DFT results

| Formula | Space group | Case | Functional | Substitutional energy [eV] |
|---|---|---|---|---|
| ZrNb<sub>5</sub>N<sub>6</sub> | P-6m2 | C on the N site (C<sub>N</sub>) (site 1 of 3), 1/24 substitution | PBEsol | 1.70 |